First-principles data

With DFT (LDA), we obtain for C2H6Cd (P21/c) an electron band mass of 0.76 m_0.
With DFT (r2SCAN), we obtain for Bi6O8S (R-3) an electron band mass of 0.42 m_0.